Calculated properties

Compound & Space group & Functional & Result \\
\hline
gallium tin telluride (Ga₈Sn₃Te₁₇) & #75 & r²SCAN & electronic permittivity by r2SCAN 12.95 \\
ordered LiIn₀.₅Al₀.₅(011̄2) surface & #166 & r²SCAN & surface energy 0.57 J/m² \\
Al₂CdGeP₄ & #121 & r²SCAN & electronic permittivity by r2SCAN 8.82 \\
zinc iron selenide (Zn₃FeSe₄) & #25 & r²SCAN & density 5.18 g/cm³; energy above competing phases 37 meV/atom; cohesive energy 3.10 eV/atom \\
Sc₂RuIr intermetallic & #225 & r²SCAN & volume 16.4 Å³ per atom \\
Hg2VO3 & P-1 & r²SCAN & volume 16.6 Å³ per atom \\
strontium lanthanum titanium nitride (Sr₃LaTi₄N₈) & #99 & r²SCAN & energy of formation -1.61 eV per atom \\
Ra3(PO4)2 & R-3m & r²SCAN & density 6.99 g/cm³; energy above competing phases -153 meV/atom; cohesive energy 5.66 eV/atom \\